Computed values

r2SCAN on r2SCAN+rVV10 geometries predicts that a surface Ir atom (bonded to 9 Ir, and to O of the adsorbate; level with the adsorbate-free surface's top heavy atom; one of 2 alike) beside intact adsorbed hexafluoroacetylacetone (enol) on clean (111) surface of iridium (coverage 0.98 per nm²) has an atoms-in-molecules (AIM) charge on Ir in the ground state of 0.07 e, a net Bader charge of the core-ionized iridium atom, core-hole charge included of -0.09 e and a highest minus lowest initial-state Ir 4f7/2 core-level shift (CLS) among like atoms of 0.22 eV.